| Crystal | Space group | Functional | Result |
|---|---|---|---|
| YbIrSn | P-62m | r2SCAN | calculated band gap 0.0 eV |
| LaAcCuSe4 | P21/m | r2SCAN+rVV10 | mean Bader charge (La) 1.83 e; mean Bader charge (Cu) 0.34 e; mean Bader charge (Ac) 2.01 e; mean Bader charge (Se) -1.05 e |
| Remeika phase Yb3Co4Ge13 | - | r2SCAN | mean Bader basin volume (Yb) 14.6 Å³; mean Bader basin volume (Co) 12.9 Å³; mean Bader basin volume (Ge) 18.0 Å³ |
| C32H36FeN4 | P-1 | r2SCAN+rVV10 shifted to the HSE06 gap | refractive index at 589 nm (at 42° from b) 1.62; refractive index at 589 nm (at 14° from c) 2.81; refractive index at 589 nm (at 40° from a) 3.23 |
| Eu3GdO4Cl4 | Pmm2 | r2SCAN | nearest neighbours (Gd–O) 2.28 Å; nearest neighbours (Eu–O) 2.30 Å; nearest neighbours (Gd–Cl) 3.08 Å; nearest neighbours (Eu–Cl) 3.09 Å |
| Rb2NaTlBr6 | P21/c | r2SCAN+rVV10 | quadrupole coupling size (Na) 0.370 MHz; highest NQR line (Na) 0.198 MHz; field gradient Vzz (Tl) 2.33 ×10²¹ V/m²; field gradient's asymmetry (Tl) 0.29 |
| Ca3Ga2Sn4 | C2/m | r2SCAN | colour CIELAB (L*) 79; colour CIELAB (a*) 0.00; colour CIELAB (b*) -5; colour CIELAB (C*) 5 |
| TaMn12 | Fmm2 | r2SCAN | site moments (Ta) -0.20 μB |
| silver hexachlororhenate | R-3 | r2SCAN+rVV10 | gap slope with pressure -44.6 meV/GPa; calculated gap slope with log volume 1.26 eV; calculated least direct gap slope with log volume 0.98 eV; log moment slope with log volume 0.09; hydrostatic bulk modulus 28.1 GPa |
| TlMnVBr6 | C2 | r2SCAN+U+rVV10 | site moments (Mn) 4.54 μB; site moments (V) 1.87 μB |
| TiVRh | Cmmm | r2SCAN | nearest neighbours (Ti–Rh) 2.61 Å; nearest neighbours (V–V) 2.61 Å |
| Rb5InI6 | C2/m | r2SCAN+rVV10 shifted to the HSE06 gap | onset of direct absorption at 1 per μm 4.14 eV; calculated onset above band gap 0.02 eV; onset of direct absorption at 10 per μm 4.28 eV; direct absorption at 589 nm 0.00 per μm; efficiency of an ideal solar cell 0.5 μm thick by direct absorption 0.0 % |